Simulation summary

r2SCAN meta-GGA gives AgGa4AlSe8 in P-42m (on the lattice of AgIn4AlSe8) an average nearest-neighbor distance of 2.468 angstrom and an average nearest-neighbor distance at the 4-coordinate Ga site of 2.505 angstrom.
DFT (PBEsol) predicts that Cr4GaTe4Se4 in F-43m (on the lattice of Mo4GaTe4Se4) has an average nearest-neighbor distance of 2.435 angstrom and an average nearest-neighbor distance at the 3-coordinate Cr site of 2.354 angstrom.
HSE06 hybrid DFT predicts that Ba1 Ca1 Mn1 O4 in I4mm (+1.5% uniaxial deformation along [001], cell otherwise fixed) has an average nearest-neighbor distance of 2.079 angstrom, a shortest bond length from Ca to its first coordination sphere of 2.435 angstrom and a largest Ca–ligand distance in the first coordination shell of 2.990 angstrom.
r2SCAN meta-GGA predicts that Hf2Re3Fe in R-3m (on the lattice of Hf2Mn3Fe) has an average nearest-neighbor distance of 2.605 angstrom and an average nearest-neighbor distance at the 6-coordinate Re site of 2.482 angstrom.
HSE06 hybrid DFT gives ordered Mg₀.₅Cd₀.₅Se in P4̄m2 (lattice parameters set to MgCdS₂ values) an average nearest-neighbor distance of 2.487 angstrom and an average nearest-neighbor distance at the 4-coordinate Se site of 2.500 angstrom.
r2SCAN meta-GGA predicts that Au1 In4 Pd5 in P4/mmm ((100) in-plane biaxial strain of +3%, no out-of-plane cell relaxation) has an average nearest-neighbor distance of 2.857 angstrom, a shortest bond length from Pd to its first coordination sphere of 2.799 angstrom and a largest Pd–ligand distance in the first coordination shell of 3.399 angstrom.
HSE06 hybrid DFT predicts that Ca4 Ge1 S3 Te2 in C2 (-2.4% uniaxial deformation along [100], cell otherwise fixed) has an average nearest-neighbor distance of 2.749 angstrom, a shortest bond length from S to its first coordination sphere of 2.406 angstrom and a largest S–ligand distance in the first coordination shell of 3.045 angstrom.
r2SCAN meta-GGA predicts that monoclinic gallium(III) selenide (under +3.6% shear between [100] and [010]) has an average nearest-neighbor distance of 2.384 angstrom, a shortest bond length from Ga to its first coordination sphere of 2.335 angstrom and a largest Ga–ligand distance in the first coordination shell of 2.475 angstrom.
r2SCAN meta-GGA predicts that Cu3 Ga1 Zr2 in Fmmm (lattice parameters set to Zr₂Zn₃Ga values) has an average nearest-neighbor distance of 2.617 angstrom and an average nearest-neighbor distance at the 3-coordinate Cu site of 2.464 angstrom.
HSE06 hybrid DFT predicts that Ba9 Ge4 O1 in I4/m (+1.5% uniaxial deformation along [001], cell otherwise fixed) has an average nearest-neighbor distance of 3.074 angstrom, a shortest bond length from O to its first coordination sphere of 2.714 angstrom and a largest O–ligand distance in the first coordination shell of 2.833 angstrom.
r2SCAN meta-GGA gives a nanosheet of ordered GeS₁.₅Te₀.₅ (both in-plane lattice constants changed by -0.8%) an average nearest-neighbor distance of 2.451 angstrom, a height difference Δz between the highest and lowest atoms of 3.832 angstrom, a shortest bond length from Te to its first coordination sphere of 2.747 angstrom and a largest Te–ligand distance in the first coordination shell of 2.824 angstrom.
r2SCAN meta-GGA predicts that Co1 Mn1 Zn4 in Immm (lattice parameters set to MnRuZn₄ values) has an average nearest-neighbor distance of 2.512 angstrom and an average nearest-neighbor distance at the 14-coordinate Co site of 2.760 angstrom.
r2SCAN meta-GGA gives As2 C3 Ta5 in R3̄m (lattice parameters set to Ta₅C₃P₂ values) an average nearest-neighbor distance of 2.272 angstrom and an average nearest-neighbor distance at the 6-coordinate As site of 2.600 angstrom.
DFT (PBEsol) gives Ni7 Pd1 Pt1 Ru3 in Fmmm (lattice parameters set to Fe₃PtPdNi₇ values) an average nearest-neighbor distance of 2.496 angstrom and an average nearest-neighbor distance at the 12-coordinate Ru site of 2.532 angstrom.
r2SCAN meta-GGA gives HfTaNbWC4 in Cm (-1.5% uniaxial strain along [001], other dimensions held) an average nearest-neighbor distance of 2.194 angstrom, a shortest bond length from Ta to its first coordination sphere of 2.191 angstrom and a largest Ta–ligand distance in the first coordination shell of 2.236 angstrom.
r2SCAN meta-GGA gives In4 Li1 Mg1 Sr6 in C2/m (-1.5% uniaxial deformation along [100], cell otherwise fixed) an average nearest-neighbor distance of 3.480 angstrom, a shortest bond length from In to its first coordination sphere of 3.454 angstrom and a largest In–ligand distance in the first coordination shell of 3.575 angstrom.
r2SCAN meta-GGA predicts that SrCaPd2O6 in Amm2 (-2.4% uniaxial strain along [010], other dimensions held) has an average nearest-neighbor distance of 2.081 angstrom, a shortest bond length from Pd to its first coordination sphere of 1.989 angstrom and a largest Pd–ligand distance in the first coordination shell of 2.035 angstrom.
DFT (PBEsol) gives Au1 I1 Ni2 O6 in R3 (lattice parameters set to AgNi₂IO₆ values) an average nearest-neighbor distance of 1.974 angstrom and an average nearest-neighbor distance at the 6-coordinate Au site of 2.364 angstrom.
r2SCAN meta-GGA predicts that Hg1 S1 Te3 Zn3 in R3m ((0001) in-plane biaxial strain of +1.5%, no out-of-plane cell relaxation) has an average nearest-neighbor distance of 2.579 angstrom, a shortest bond length from Zn to its first coordination sphere of 2.334 angstrom and a largest Zn–ligand distance in the first coordination shell of 2.661 angstrom.
DFT (PBEsol) gives Ba1 Hf2 O6 Sr1 in R3m (lattice parameters set to BaSrTi₂O₆ values) an average nearest-neighbor distance of 2.133 angstrom and an average nearest-neighbor distance at the 6-coordinate Hf site of 1.971 angstrom.
r2SCAN meta-GGA gives F6 Ti1 Y1 in Fm3̄m ((110) biaxial strain, ε = +0.5%) (remark: doubtful: the run may have ended in a false, metastable or unconverged electronic or spin state) an average nearest-neighbor distance of 1.998 angstrom, a shortest bond length from F to its first coordination sphere of 1.970 angstrom, a largest F–ligand distance in the first coordination shell of 2.184 angstrom and a lattice strain Δd/d_0 of the (110) planes of -0.464 %.
DFT (PBEsol) gives Rh2Pt7 in Fmmm (on the lattice of Co2Pt7) an average nearest-neighbor distance of 2.689 angstrom and an average nearest-neighbor distance at the 12-coordinate Rh site of 2.702 angstrom.
HSE06 hybrid DFT gives Mg6 S1 Se1 Te4 in P3m1 (under +1.12% shear between [0001] and [112̄0]) an average nearest-neighbor distance of 2.655 angstrom, a shortest bond length from Se to its first coordination sphere of 2.563 angstrom and a largest Se–ligand distance in the first coordination shell of 2.643 angstrom.
r2SCAN+rVV10 gives Al3 As2 B3 N4 in P3m1 ((0001) in-plane biaxial strain of -1.5%, no out-of-plane cell relaxation) an average nearest-neighbor distance of 1.756 angstrom, a shortest bond length from As to its first coordination sphere of 1.939 angstrom and a largest As–ligand distance in the first coordination shell of 2.015 angstrom.